| formula | space group | system | theory | result |
|---|---|---|---|---|
| Bi₂Au₅Sr₁₀Sb₃ | No. 139 | temperature: 600, bands: hse06, carriers: electrons, doping: 19 | AMSET without the carriers' screening of phonons (r2SCAN's bands fitted to HSE06's, with spin-orbit coupling) | share of polar phonons in the pure crystal's scattering of electrons at 600 K 87 %; rate at which polar phonons scatter electrons in the pure crystal at 600 K 38.2 per ps; Seebeck coefficient with 10¹⁹ electrons per cm³ at 600 K by AMSET -376 μV/K |
| V₂Cu₃Ag₃Te₈ | No. 160 | temperature: 600, carriers: electrons, doping: 19 | r2SCAN | share of polar phonons in the pure crystal's scattering of electrons at 600 K 62 %; rate at which polar phonons scatter electrons in the pure crystal at 600 K 138.1 per ps; electrons' deformation potential 1.6 eV; electronic permittivity, as AMSET was given it 9.1; static permittivity, as AMSET was given it 10.0; polar phonon's effective energy 12 meV |
| RhBiTe | No. 198 | temperature: 600, bands: hse06, carriers: electrons, doping: 19 | AMSET without the carriers' screening of phonons (r2SCAN's bands fitted to HSE06's, with spin-orbit coupling) | share of polar phonons in the pure crystal's scattering of electrons at 600 K 91 %; rate at which polar phonons scatter electrons in the pure crystal at 600 K 25.1 per ps; Seebeck coefficient with 10¹⁹ electrons per cm³ at 600 K by AMSET -68 μV/K |
| ZnCd₃Se₄ | No. 215 | - | AMSET without the carriers' screening of phonons (r2SCAN's bands fitted to HSE06's, with spin-orbit coupling) | share of polar phonons in the pure crystal's scattering of electrons at 600 K 96 %; ratio of the best axis's peak power factor with electrons at 600 K by AMSET to the worst axis's at that doping 1.0; peak power factor with electrons at 600 K by AMSET along the best axis 3.9 μW/(cm K²); conductivity with 10¹⁹ electrons per cm³ at 600 K by AMSET 192 S/cm; mobility with 10¹⁹ electrons per cm³ at 600 K by AMSET 120 cm²/(V s) |
| In₃AsSe₆ | No. 2 | - | AMSET without the carriers' screening of phonons (r2SCAN's bands fitted to HSE06's, with spin-orbit coupling) | share of polar phonons in the pure crystal's scattering of electrons at 600 K 98 %; ratio of the best axis's peak power factor with electrons at 600 K by AMSET to the worst axis's at that doping 2.5; peak power factor with electrons at 600 K by AMSET along the best axis 10.2 μW/(cm K²); conductivity with 10¹⁹ electrons per cm³ at 600 K by AMSET 48 S/cm; mobility with 10¹⁹ electrons per cm³ at 600 K by AMSET 30 cm²/(V s) |
| BaSe2 | C2/c | temperature: 600, bands: hse06, carriers: electrons, doping: 19 | AMSET without the carriers' screening of phonons (r2SCAN's bands fitted to HSE06's, with spin-orbit coupling) | share of polar phonons in the pure crystal's scattering of electrons at 600 K 85 %; rate at which polar phonons scatter electrons in the pure crystal at 600 K 229.1 per ps; conductivity with 10¹⁹ electrons per cm³ at 600 K by AMSET 33 S/cm; Seebeck coefficient with 10¹⁹ electrons per cm³ at 600 K by AMSET -474 μV/K |
| Au3AsS3 | P-43m | - | AMSET without the carriers' screening of phonons (r2SCAN's bands fitted to HSE06's, with spin-orbit coupling) | share of polar phonons in the pure crystal's scattering of electrons at 600 K 94 %; ratio of the best axis's peak power factor with electrons at 600 K by AMSET to the worst axis's at that doping 1.0; peak power factor with electrons at 600 K by AMSET along the best axis 7.7 μW/(cm K²); conductivity with 10¹⁹ electrons per cm³ at 600 K by AMSET 53 S/cm; mobility with 10¹⁹ electrons per cm³ at 600 K by AMSET 33 cm²/(V s) |